Computed values

one Au interstitial in organosilicate glass (SiCOH) with one CH3 per Si (charge 0, mean over cells' lowest sites) was studied in r²SCAN (remark: this method missed its lab check; the glass is a bond-switching model), where its nearest-neighbour distance from Au equals 2.12 Å.